[HSE06 on r²SCAN geometries] amorphous InGaZnO4 quenched at 270 K/ps, 24 Zn atoms, sample 8, generated by quenching, no defect introduced (remark: such values missed their lab check; a learned potential made the glass): mean size of the quadrupole coupling C_Q of ⁶⁷Zn (over all) = 26.9 MHz, mean size of the quadrupole coupling C_Q of ⁶⁷Zn (over the 19 bonded to 4 O) = 27.1 MHz, mean size of the quadrupole coupling C_Q of ⁶⁷Zn (over the 4 bonded to 5 O) = 21.2 MHz